First-principles data

[hybrid DFT (HSE06)] Si, point defect H_i, lowest formation energy configuration for each q: minimum principal component of the elastic dipole tensor, charge state +1, Fermi level at the valence band maximum (positive for expansion) = 4.2 eV, median eigenvalue of Pij for q = +1 and EF = Ev (positive = lattice expansion) = 4.2 eV, P_max(q = +1, EF = E_VBM), largest eigenvalue of the elastic dipole tensor (positive = expansion) = 8.7 eV
[DD-PBE0 on HSE06 geometries] Si2N2O (Cmc2_1), H_i-C_N pair, charge -1, spin 1/2, about C1 symmetry, nucleus: Si with 1 O at 1.64 Å, 3 N at 1.74 to 1.84 Å and 1 H at 1.80 Å, 1.8 Å from the atom with the most spin (remark: this charge is never the stable one): spin density integrated over the atom's Voronoi cell = 0.056 electrons
[hybrid DFT (HSE06)] GaN, V_Ga-Al_Ga pair, charge -1, spin 1, about C1 symmetry, nucleus: Ga with 4 N at 1.92 to 1.96 Å, 1.92 Å from the atom with the most spin, the 3rd highest in isotropic coupling's size of 3 such (remark: the isotropic part lacks core polarization): isotropic hyperfine parameter a(⁶⁹Ga) = -49.9 MHz, anisotropic part (A∥ − a_iso)/2 of the ⁶⁹Ga hyperfine interaction = 0.66 MHz
[r²SCAN+rVV10] clean (-111)-oriented slab of monoclinic ZrO2, top Zr atom (originally bonded to 6 O) carrying 1 hfac (the surface has 1 H on its O atoms), 1.33 nm² surface cell: atomic charge of Zr from Bader analysis = 2.73 e, combined Bader charge of the ligands = -0.83 e, outward atomic displacement of Zr = 0.05 Å, shortest bond length between the Zr atom and the surface = 2.07 Å, residual coordination number of the Zr atom to the surface = 6